Relaxed structures from a DFT study of Ru on Ga's site in GaP (F-43m)

They can include metastable forms and reference structures, such as a clean host or a free molecule. Learned potentials proposed many of the starting structures, and made any amorphous part.

A periodic cell (Ga127P128Ru, charge +1), relaxed in r2SCAN:
256
Lattice="-10.9039 10.9039 10.9039 10.9039 -10.9039 10.9039 10.9039 10.9039 -10.9039" pbc="T T T"
Ga 10.903 8.178 -8.177
Ga 8.179 10.906 -8.174
P 12.266 6.815 -6.815
P 9.54 9.54 -6.815
P 6.816 12.27 -6.812
Ga 10.902 5.455 -5.452
Ga 8.174 8.179 -5.455
Ga 10.904 10.901 -5.452
Ga 16.351 5.45 -5.449
Ga 5.454 10.906 -5.449
P 6.813 4.091 -4.09
P 12.265 4.092 -4.088
P 4.088 6.815 -4.088
P 9.538 6.816 -4.09
P 6.813 9.54 -4.088
P 4.094 12.273 -4.088
P 9.54 12.264 -4.088
Ga 10.903 2.735 -2.725
Ga 16.349 2.721 -2.719
Ga 2.728 5.449 -2.727
Ga 8.176 5.455 -2.727
Ga 13.629 5.455 -2.724
Ga 5.451 8.178 -2.725
Ga 10.903 8.178 -2.725
Ga 2.728 10.907 -2.724
Ga 8.176 10.901 -2.724
Ga 5.456 13.635 -2.719
P 1.361 1.363 -1.362
P 12.266 1.371 -1.362
P 17.72 1.364 -1.361
P 4.094 4.083 -1.363
P 9.54 4.092 -1.363
P 14.993 4.091 -1.361
P 1.364 6.813 -1.364
P 6.813 6.815 -1.362
P 12.267 6.816 -1.361
P 4.088 9.541 -1.363
P 9.538 9.539 -1.361
P 1.362 12.267 -1.363
P 6.813 12.265 -1.361
P 4.086 14.992 -1.361
P 1.36 17.717 -1.361
Ga 0 0.003 0.004
Ga 16.362 0.006 0.007
Ga 2.727 2.723 -0.002
Ga 8.181 2.726 -0.003
Ga 13.635 2.733 0.007
Ga 5.454 5.449 -0.002
Ga 10.904 5.455 0.001
Ga 2.725 8.177 -0.002
Ga 8.174 8.177 0.004
Ga 5.448 10.901 0.003
Ga 10.901 10.901 0.001
Ga 2.722 13.627 0.003
Ga 8.17 13.623 0.007
Ga 5.443 16.35 0.007
Ga -0.002 16.353 0.004
Ga 2.722 19.081 0.001
P 1.361 -1.363 1.364
P 12.266 -1.362 1.371
P 17.72 -1.362 1.364
P -1.364 1.369 1.369
P 4.091 1.361 1.361
P 9.54 1.351 1.352
P 14.994 1.365 1.366
P 1.363 4.088 1.361
P 6.816 4.085 1.361
P 12.267 4.091 1.364
P 4.089 6.814 1.361
P 9.54 6.815 1.364
P 1.361 9.541 1.36
P 6.808 9.54 1.369
P 4.085 12.264 1.367
P 9.538 12.265 1.364
P 1.361 14.987 1.369
P 6.812 14.991 1.366
P -1.364 17.719 1.364
P 4.086 17.717 1.364
Ga 10.903 -2.726 2.735
Ga 16.349 -2.72 2.721
Ga 2.727 -0.003 2.723
Ga 8.181 -0.004 2.727
Ga 13.635 0.006 2.734
Ga 0.005 2.731 2.732
Ga 5.454 2.723 2.723
Ga 10.909 2.721 2.721
Ga 16.358 2.729 2.73
Ga 2.731 5.446 2.719
Ga 8.179 5.449 2.723
Ga -2.723 5.456 2.726
Ga 13.631 5.454 2.73
Ga -0.001 8.178 2.718
Ga 5.446 8.172 2.732
Ga 10.903 8.178 2.727
Ga 2.721 10.9 2.726
Ga 8.174 10.901 2.73
Ga -0.008 13.625 2.732
Ga 5.447 13.626 2.73
Ga 2.722 16.353 2.73
P 6.813 -4.09 4.092
P 12.265 -4.089 4.093
P 4.094 -1.364 4.084
P 9.54 -1.363 4.093
P 14.992 -1.362 4.092
P 1.363 1.361 4.089
P 6.816 1.36 4.086
P 12.267 1.364 4.092
P -1.364 4.101 4.101
P 4.09 4.087 4.087
P 9.54 4.083 4.084
P 14.995 4.091 4.092
P -4.078 6.815 4.101
P 1.363 6.814 4.082
P 6.816 6.814 4.089
P 12.265 6.815 4.089
P -1.365 9.542 4.082
P 4.076 9.541 4.101
P 9.54 9.541 4.089
P 1.362 12.255 4.101
P 6.81 12.264 4.092
P -1.365 14.995 4.089
P 4.085 14.989 4.092
Ga 2.728 -2.727 5.449
Ga 2.731 2.719 5.446
Ga 5.458 5.446 5.446
Ga 10.904 5.449 5.449
Ga -2.733 13.637 5.446
Ga 10.902 -5.453 5.455
Ga 16.351 -5.45 5.45
Ga 8.176 -2.727 5.455
Ga 13.629 -2.725 5.455
Ga 5.454 -0.003 5.45
Ga 10.904 0.001 5.455
Ga -2.723 2.726 5.456
Ga 8.179 2.723 5.45
Ga 13.631 2.729 5.455
Ga -5.453 5.456 5.456
Ga 0.023 5.454 5.455
Ga -2.725 8.202 5.455
Ga 2.723 8.154 5.455
Ga 8.18 8.177 5.452
Ga 13.626 8.179 5.452
Ga -0.025 10.902 5.455
Ga 5.451 10.9 5.456
Ga 2.721 13.63 5.456
Ga 8.174 13.627 5.455
P 12.266 -6.815 6.816
P 4.088 -4.088 6.815
P 9.538 -4.091 6.817
P 1.364 -1.364 6.814
P 6.813 -1.363 6.816
P 12.267 -1.361 6.817
P 4.089 1.361 6.814
P 9.54 1.363 6.816
P -4.078 4.101 6.815
P 1.362 4.081 6.815
P 6.816 4.088 6.814
P 12.265 4.089 6.815
P 4.095 6.814 6.815
P 9.541 6.813 6.814
P 14.988 6.815 6.816
P -4.098 9.542 6.815
P 6.817 9.541 6.816
P -1.365 12.274 6.815
P 4.076 12.255 6.815
P 6.808 14.987 6.816
P -1.31 6.869 6.869
P 1.308 9.487 6.869
Ga 10.903 -8.178 8.178
Ga 8.174 -5.455 8.18
Ga 5.451 -2.726 8.178
Ga 10.903 -2.726 8.178
Ga 2.725 -0.003 8.177
Ga 8.174 0.003 8.177
Ga -0.001 2.717 8.178
Ga 5.446 2.731 8.172
Ga 10.903 2.726 8.178
Ga -2.725 5.454 8.202
Ga 2.723 5.454 8.155
Ga 8.18 5.451 8.177
Ga 13.626 5.451 8.18
Ga -5.462 8.178 8.178
Ru -0.001 8.178 8.179
Ga 5.46 8.178 8.178
Ga 10.903 8.178 8.178
Ga -2.725 10.902 8.155
Ga 2.723 10.902 8.202
Ga 8.18 10.904 8.18
Ga -5.448 13.625 8.172
P 9.54 -6.815 9.541
P 6.813 -4.089 9.541
P 4.088 -1.364 9.541
P 9.538 -1.361 9.54
P 1.361 1.36 9.541
P 6.808 1.369 9.541
P -1.365 4.081 9.542
P 4.076 4.101 9.542
P 9.54 4.089 9.541
P -4.098 6.814 9.542
P 6.817 6.815 9.541
P 1.308 6.868 9.488
P -6.819 9.541 9.541
P -1.311 9.487 9.488
P 4.095 9.542 9.542
P 9.541 9.543 9.543
P -4.078 12.255 9.542
Ga 8.179 -8.175 10.907
Ga 10.904 -5.453 10.901
Ga 5.454 -5.45 10.907
Ga 2.728 -2.725 10.908
Ga 8.176 -2.725 10.901
Ga 5.448 0.002 10.902
Ga 10.902 0.001 10.901
Ga 2.721 2.726 10.9
Ga 8.174 2.729 10.902
Ga -0.025 5.454 10.902
Ga 5.451 5.456 10.901
Ga -2.725 8.154 10.902
Ga 2.723 8.202 10.902
Ga 8.18 8.179 10.905
Ga -5.453 10.9 10.901
Ga 0.023 10.902 10.902
P 6.816 -6.813 12.271
P 4.094 -4.088 12.273
P 9.54 -4.089 12.264
P 1.362 -1.364 12.268
P 6.813 -1.362 12.265
P 4.085 1.366 12.265
P 9.538 1.364 12.265
P 1.362 4.101 12.256
P 6.81 4.091 12.265
P -1.365 6.814 12.275
P 4.076 6.815 12.256
P -4.078 9.541 12.256
Ga 5.456 -2.72 13.635
Ga 2.722 0.002 13.627
Ga 8.17 0.006 13.623
Ga -0.008 2.731 13.625
Ga 5.447 2.729 13.627
Ga -2.733 5.446 13.638
Ga 2.721 5.456 13.631
Ga 8.174 5.454 13.627
Ga -5.448 8.171 13.625
P 4.086 -1.362 14.992
P 1.361 1.369 14.987
P 6.812 1.365 14.991
P -1.365 4.088 14.996
P 4.085 4.091 14.99
P 6.808 6.816 14.987
Ga -0.002 0.003 16.353
Ga 5.443 0.006 16.35
Ga 2.722 2.729 16.354
P 1.36 -1.361 17.717
P -1.364 1.363 17.719
P 4.086 1.364 17.718
Ga 2.722 0.001 19.081

A periodic cell (Ga127P128Ru, net moment 1 μB), relaxed in r2SCAN:
256
Lattice="-10.9039 10.9039 10.9039 10.9039 -10.9039 10.9039 10.9039 10.9039 -10.9039" pbc="T T T"
P 9.539 9.54 -6.824
Ga 5.452 5.452 -5.451
Ga 10.903 5.462 -5.464
Ga 8.178 8.179 -5.458
P 6.819 4.091 -4.091
P 12.265 4.096 -4.096
P 4.091 6.82 -4.091
P 9.542 6.818 -4.093
P 6.818 9.543 -4.093
P 4.096 12.266 -4.096
Ga 5.459 2.732 -2.725
Ga 10.904 2.731 -2.729
Ga 16.354 2.726 -2.724
Ga 2.731 5.459 -2.725
Ga 8.182 5.456 -2.728
Ga 13.629 5.456 -2.729
Ga 5.455 8.182 -2.728
Ga 10.905 8.18 -2.729
Ga 2.73 10.904 -2.729
Ga 8.18 10.906 -2.729
Ga 5.455 13.629 -2.729
Ga 2.726 16.354 -2.724
P 6.819 1.365 -1.363
P 12.265 1.366 -1.364
P 17.713 1.361 -1.361
P 4.119 4.12 -1.369
P 9.543 4.093 -1.363
P 14.991 4.091 -1.364
P 1.364 6.819 -1.363
P 6.828 6.828 -1.365
P 12.267 6.817 -1.364
P 4.092 9.543 -1.363
P 9.544 9.545 -1.365
P 1.366 12.266 -1.364
P 6.816 12.267 -1.364
P 4.09 14.991 -1.364
P 1.36 17.714 -1.361
P 1.385 1.385 -1.279
Ga 5.455 0.004 0.001
Ga 10.903 0 -0.001
Ga 8.18 2.729 0
Ga 13.628 2.728 0.001
Ga 2.771 2.772 0.006
Ga 0.004 5.456 0.001
Ga 5.471 5.472 0.003
Ga 10.905 5.455 0.002
Ga 2.729 8.181 0
Ga 8.185 8.186 0.002
Ga -0.001 10.904 -0.001
Ga 5.455 10.905 0.002
Ga 2.728 13.629 0.001
P 1.277 -1.278 1.281
P -1.278 1.278 1.281
P 6.816 -1.363 1.362
P 12.265 -1.365 1.364
P 4.099 1.374 1.361
P 9.542 1.365 1.364
P 14.99 1.363 1.362
P 1.374 4.1 1.361
P 6.821 4.095 1.365
P 12.266 4.092 1.366
P -1.364 6.817 1.362
P 4.094 6.822 1.365
P 9.544 6.819 1.367
P 1.364 9.542 1.364
P 6.818 9.544 1.367
P -1.365 12.265 1.364
P 4.092 12.267 1.366
P 1.363 14.991 1.362
Ga 5.447 -2.722 2.722
Ga 10.903 -2.729 2.729
Ga 16.348 -2.73 2.728
Ga 2.704 0.01 2.689
Ga 8.179 -0.001 2.725
Ga 13.628 0.001 2.725
Ga 19.102 -0.011 2.689
Ga 0.01 2.705 2.689
Ga 5.459 2.73 2.728
Ga 10.904 2.729 2.729
Ga 16.36 2.722 2.722
Ga -2.723 5.448 2.722
Ga 2.729 5.459 2.728
Ga 8.182 5.456 2.73
Ga 13.63 5.454 2.731
Ga -0.001 8.18 2.725
Ga 5.455 8.182 2.73
Ga 10.905 8.18 2.733
Ga -2.73 10.903 2.729
Ga 2.728 10.904 2.729
Ga 8.179 10.906 2.733
Ga 0 13.628 2.725
Ga 5.453 13.631 2.731
Ga 2.722 16.36 2.722
Ga -0.011 19.103 2.689
P 6.81 -4.087 4.087
P 12.265 -4.093 4.095
P 4.072 -1.357 4.067
P 9.541 -1.363 4.089
P 14.989 -1.362 4.088
P 1.364 1.364 4.08
P 6.817 1.362 4.088
P 12.266 1.364 4.089
P 17.735 1.357 4.067
P -1.358 4.072 4.067
P 4.09 4.091 4.088
P 9.542 4.093 4.095
P 14.997 4.087 4.087
P -4.088 6.811 4.087
P 1.362 6.818 4.088
P 6.816 6.817 4.093
P 12.268 6.818 4.098
P -1.364 9.541 4.089
P 4.092 9.542 4.095
P 9.543 9.543 4.098
P -4.093 12.265 4.095
P 1.363 12.267 4.089
P 6.818 12.269 4.098
P -1.363 14.99 4.088
P 4.086 14.997 4.087
P 1.356 17.736 4.067
Ga 2.721 -2.722 5.441
Ga -0.001 0 5.44
Ga 5.441 0.001 5.44
Ga 16.365 -0.001 5.44
Ga -2.722 2.722 5.44
Ga 2.725 2.725 5.446
Ga 0 5.442 5.44
Ga 5.451 -5.451 5.452
Ga 10.902 -5.456 5.461
Ga 8.175 -2.725 5.45
Ga 13.628 -2.724 5.453
Ga 10.903 0 5.452
Ga 8.178 2.724 5.453
Ga 13.632 2.725 5.45
Ga -5.452 5.451 5.452
Ga 5.451 5.452 5.452
Ga 10.905 5.456 5.461
Ga -2.726 8.175 5.45
Ga 2.723 8.179 5.453
Ga 8.178 8.178 5.458
Ga -5.457 10.903 5.461
Ga -0.001 10.904 5.452
Ga 5.456 10.905 5.461
Ga -2.725 13.629 5.453
Ga 2.725 13.632 5.45
P 6.813 -6.814 6.818
P 12.27 -6.819 6.827
P 4.084 -4.085 6.808
P 9.538 -4.087 6.816
P 1.361 -1.362 6.808
P 6.807 -1.362 6.808
P 12.266 -1.362 6.816
P -1.362 1.362 6.808
P 4.085 1.361 6.811
P 9.54 1.362 6.816
P -4.086 4.085 6.808
P 1.36 4.086 6.811
P 6.812 4.084 6.813
P 12.268 4.087 6.816
P -6.815 6.814 6.818
P -1.363 6.807 6.808
P 4.083 6.812 6.813
P 9.536 6.819 6.827
P -4.088 9.539 6.816
P 1.361 9.541 6.816
P 6.819 9.537 6.827
P -6.82 12.271 6.827
P -1.362 12.267 6.816
P 4.087 12.269 6.816
Ga 10.914 -8.183 8.207
Ga 8.177 -5.451 8.18
Ga 5.448 -2.725 8.175
Ga 10.903 -2.724 8.179
Ga 2.723 -0.002 8.175
Ga 8.172 -0.001 8.175
Ga -0.003 2.723 8.175
Ga 5.448 2.721 8.176
Ga 10.904 2.724 8.179
Ga -2.726 5.448 8.175
Ga 2.721 5.448 8.176
Ga 8.172 5.444 8.179
Ga -5.451 8.177 8.18
Ga -0.001 8.173 8.175
Ga 5.444 8.172 8.179
Ga 10.893 8.183 8.207
Ga -8.184 10.914 8.207
Ga -2.725 10.903 8.179
Ga 2.723 10.905 8.179
Ga 8.183 10.893 8.207
P 9.543 -6.81 9.543
P 6.813 -4.087 9.54
P 4.086 -1.363 9.54
P 9.537 -1.362 9.54
P 1.358 1.359 9.539
P 6.811 1.36 9.541
P -1.364 4.087 9.54
P 4.075 4.076 9.539
P 9.538 4.085 9.541
P -4.088 6.813 9.54
P 1.36 6.811 9.541
P 6.783 6.784 9.534
P -6.81 9.543 9.543
P -1.363 9.538 9.54
P 4.084 9.539 9.541
P 9.518 9.519 9.625
Ga 8.202 -8.203 10.894
Ga 5.461 -5.461 10.902
Ga 2.728 -2.729 10.905
Ga 8.175 -2.725 10.905
Ga -0.001 0 10.906
Ga 5.448 -0.001 10.905
Ga -2.729 2.729 10.905
Ga 2.717 2.718 10.906
Ga 8.174 2.723 10.904
Ga -0.002 5.448 10.905
Ga 5.432 5.432 10.907
Ga 10.899 5.448 10.905
Ga -5.462 5.461 10.902
Ga 8.132 8.132 10.91
Ga -8.203 8.203 10.894
Ga -2.725 8.175 10.905
Ga 2.722 8.175 10.904
Ga 5.447 10.9 10.905
P 6.833 -6.833 12.263
P 4.095 -4.095 12.268
P 1.364 -1.365 12.27
P 6.811 -1.363 12.27
P -1.365 1.365 12.27
P 4.084 1.36 12.27
P -4.096 4.095 12.268
P 1.359 4.085 12.27
P 6.809 4.082 12.269
P -6.834 6.833 12.263
P -1.364 6.812 12.27
P 4.082 6.809 12.269
P 9.529 6.804 12.265
P 6.804 9.53 12.265
Ga 5.45 -2.727 13.634
Ga 2.723 -0.002 13.637
Ga -0.002 2.724 13.637
Ga 5.448 2.722 13.634
Ga 2.721 5.448 13.634
Ga 8.173 5.444 13.632
Ga -2.728 5.45 13.634
P 4.085 -1.365 15.002
P 1.36 1.361 15.001
P -1.365 4.085 15.002
P 4.087 4.087 14.997
P 6.813 6.813 14.992
Ga 2.719 -2.72 16.373
Ga -0.001 0 16.372
Ga -2.721 2.72 16.373
Ga 2.725 2.725 16.362
P 1.357 -1.357 17.745
P -1.358 1.357 17.745
Ru -0.001 0 21.714

A periodic cell (Ga127P128Ru, charge -1, net moment 2 μB), relaxed in r2SCAN:
256
Lattice="-10.9039 10.9039 10.9039 10.9039 -10.9039 10.9039 10.9039 10.9039 -10.9039" pbc="T T T"
Ga 10.902 8.222 -8.222
Ga 8.178 10.927 -8.176
P 6.817 6.817 -6.817
P 12.257 6.837 -6.837
P 9.533 9.546 -6.819
P 6.8 12.27 -6.799
Ga 5.455 5.455 -5.455
Ga 10.907 5.465 -5.465
Ga 8.182 8.184 -5.457
Ga 5.445 10.908 -5.444
P 6.82 4.092 -4.092
P 12.267 4.095 -4.095
P 4.09 6.817 -4.091
P 9.543 6.818 -4.091
P 6.814 9.542 -4.089
P 4.082 12.268 -4.08
Ga 5.453 2.731 -2.731
Ga 10.906 2.729 -2.729
Ga 16.372 2.715 -2.715
Ga 2.731 5.45 -2.727
Ga 8.182 5.455 -2.729
Ga 13.634 5.451 -2.727
Ga 5.453 8.179 -2.726
Ga 10.907 8.179 -2.729
Ga 2.721 10.904 -2.721
Ga 8.178 10.906 -2.728
Ga 5.448 13.633 -2.721
Ga 2.72 16.361 -2.721
P 6.812 1.364 -1.364
P 12.268 1.365 -1.364
P 17.737 1.355 -1.355
P 4.104 4.103 -1.366
P 9.542 4.089 -1.363
P 14.998 4.086 -1.364
P 1.362 6.811 -1.362
P 6.823 6.822 -1.364
P 12.269 6.814 -1.364
P 4.088 9.54 -1.361
P 9.543 9.543 -1.364
P 1.36 12.268 -1.36
P 6.814 12.267 -1.361
P 4.086 14.995 -1.36
P 1.383 1.317 -1.317
Ga 5.44 0.002 -0.002
Ga 10.905 0 0
Ga 16.368 -0.003 0.004
Ga 2.727 2.726 -0.023
Ga 8.175 2.725 -0.002
Ga 13.634 2.725 0.001
Ga 0.003 5.439 0.004
Ga 5.459 5.459 -0.004
Ga 10.905 5.452 0
Ga 2.725 8.174 0
Ga 8.182 8.182 0.001
Ga -0.001 10.902 0
Ga 5.451 10.904 0.002
Ga 2.724 13.633 0.004
P 1.265 -1.265 1.266
P 6.81 -1.362 1.362
P 12.268 -1.364 1.364
P 17.73 -1.363 1.363
P -1.318 1.317 1.384
P 4.084 1.37 1.358
P 9.539 1.36 1.361
P 14.997 1.363 1.363
P 1.362 4.078 1.363
P 6.815 4.089 1.362
P 12.268 4.088 1.363
P -1.363 6.811 1.363
P 4.088 6.813 1.363
P 9.542 6.815 1.364
P 1.363 9.539 1.364
P 6.815 9.541 1.365
P -1.361 12.268 1.361
P 4.089 12.268 1.365
P 1.361 14.997 1.362
Ga 5.44 -2.723 2.723
Ga 10.905 -2.728 2.728
Ga 16.365 -2.719 2.719
Ga 2.681 0.001 2.682
Ga 8.174 -0.003 2.725
Ga 13.634 0.001 2.725
Ga -0.024 2.726 2.727
Ga 5.446 2.721 2.721
Ga 10.904 2.721 2.722
Ga 16.357 2.727 2.732
Ga 2.718 5.443 2.719
Ga 8.177 5.45 2.725
Ga -2.727 5.45 2.732
Ga 13.628 5.454 2.728
Ga -0.001 8.174 2.725
Ga 5.45 8.176 2.725
Ga 10.903 8.179 2.731
Ga -2.722 10.904 2.722
Ga 2.727 10.903 2.728
Ga 8.178 10.903 2.731
Ga 0.003 13.633 2.725
Ga 5.453 13.631 2.731
Ga -2.722 16.361 2.721
Ga 2.722 16.367 2.723
P 6.809 -4.087 4.087
P 12.266 -4.093 4.093
P 4.066 -1.354 4.067
P 9.539 -1.365 4.09
P 14.994 -1.363 4.089
P 1.358 1.37 4.085
P 6.812 1.361 4.086
P 12.267 1.361 4.089
P -1.367 4.103 4.105
P 4.086 4.087 4.087
P 9.539 4.081 4.082
P 14.99 4.091 4.091
P -4.091 6.817 4.091
P 1.363 6.813 4.089
P 6.813 6.813 4.087
P 12.266 6.815 4.091
P -1.362 9.54 4.089
P 4.092 9.541 4.093
P 9.541 9.541 4.094
P -4.081 12.268 4.082
P 1.365 12.268 4.09
P 6.817 12.268 4.095
P -1.361 14.995 4.086
P 4.086 14.999 4.087
Ga 2.722 -2.723 5.441
Ga -0.003 0.002 5.441
Ga 5.438 -0.004 5.439
Ga 2.72 2.721 5.447
Ga 8.174 2.722 5.449
Ga 5.448 5.448 5.449
Ga 10.899 5.444 5.445
Ga -5.445 10.908 5.445
Ga -2.722 13.633 5.449
Ga 5.454 -5.455 5.455
Ga 10.907 -5.461 5.461
Ga 8.176 -2.731 5.453
Ga 13.631 -2.725 5.45
Ga 10.903 -0.002 5.452
Ga -2.732 2.731 5.454
Ga 13.628 2.727 5.454
Ga -5.456 5.455 5.456
Ga -0.004 5.459 5.46
Ga -2.727 8.179 5.454
Ga 2.725 8.176 5.45
Ga 8.176 8.172 5.454
Ga 0.001 10.904 5.452
Ga 5.46 10.9 5.461
Ga 2.73 13.631 5.453
P 6.818 -6.819 6.819
P 12.269 -6.825 6.825
P 4.086 -4.087 6.809
P 9.539 -4.095 6.818
P 1.361 -1.362 6.81
P 6.808 -1.364 6.809
P 12.266 -1.365 6.816
P -1.365 1.364 6.813
P 4.086 1.361 6.813
P 9.54 1.362 6.815
P -4.093 4.092 6.821
P 1.361 4.089 6.815
P 6.811 4.083 6.812
P 12.265 4.089 6.815
P -6.818 6.817 6.818
P -1.364 6.822 6.823
P 4.086 6.813 6.813
P 9.537 6.799 6.801
P -4.089 9.542 6.815
P 1.364 9.541 6.816
P 6.824 9.538 6.825
P -6.8 12.27 6.801
P -1.362 12.267 6.815
P 4.094 12.268 6.818
Ga 10.935 -8.213 8.213
Ga 8.188 -5.469 8.189
Ga 5.453 -2.731 8.177
Ga 10.904 -2.731 8.179
Ga 2.724 -0.003 8.175
Ga 8.174 -0.002 8.175
Ga -0.003 2.725 8.176
Ga 5.448 2.722 8.175
Ga 10.901 2.728 8.179
Ga 2.724 5.45 8.178
Ga -2.729 5.455 8.183
Ga 8.172 5.45 8.173
Ga -5.458 8.184 8.183
Ga 0 8.182 8.183
Ga 5.453 8.172 8.177
Ga 10.88 8.177 8.179
Ga -8.177 10.927 8.179
Ga -2.729 10.906 8.179
Ga 2.731 10.903 8.179
Ga 8.212 10.872 8.213
P 9.548 -6.833 9.549
P 6.817 -4.095 9.54
P 4.089 -1.365 9.54
P 9.539 -1.365 9.54
P 1.36 1.36 9.54
P 6.814 1.362 9.541
P -1.364 4.089 9.543
P 4.082 4.081 9.54
P 9.539 4.091 9.54
P -4.092 6.818 9.544
P 1.363 6.815 9.543
P 6.8 6.799 9.538
P 12.261 6.819 9.534
P -6.819 9.546 9.534
P -1.365 9.543 9.544
P 4.093 9.541 9.542
P 9.586 9.52 9.587
Ru 10.862 -10.863 10.863
Ga 8.212 -8.213 10.936
Ga 5.46 -5.461 10.908
Ga 2.727 -2.728 10.905
Ga 8.178 -2.731 10.905
Ga -0.001 0 10.906
Ga 5.451 -0.002 10.904
Ga -2.73 2.729 10.907
Ga 2.721 2.721 10.904
Ga 8.178 2.728 10.902
Ga 5.445 5.444 10.9
Ga -5.466 5.465 10.908
Ga 0 5.452 10.906
Ga 10.901 5.463 10.902
Ga -8.223 8.222 10.903
Ga -2.73 8.179 10.908
Ga 2.73 8.179 10.903
Ga 8.178 8.177 10.881
P 6.824 -6.825 12.27
P 4.092 -4.093 12.267
P 1.363 -1.364 12.269
P 6.815 -1.365 12.267
P -1.365 1.365 12.269
P 4.088 1.361 12.268
P -4.096 4.095 12.268
P 1.362 4.088 12.269
P 6.814 4.089 12.266
P -6.837 6.837 12.258
P -1.364 6.814 12.269
P 4.09 6.815 12.267
P 9.533 6.819 12.262
Ga 5.45 -2.725 13.632
Ga 2.725 0.001 13.634
Ga 0 2.725 13.635
Ga 5.453 2.727 13.629
Ga -2.728 5.451 13.635
Ga 2.728 5.454 13.629
P 4.088 -1.363 14.995
P 1.362 1.363 14.997
P -1.365 4.086 14.999
P 4.09 4.091 14.991
Ga 2.718 -2.719 16.365
Ga 0.003 -0.003 16.369
Ga -2.716 2.715 16.373
Ga 2.731 2.727 16.358
P 1.362 -1.363 17.73
P -1.356 1.355 17.737
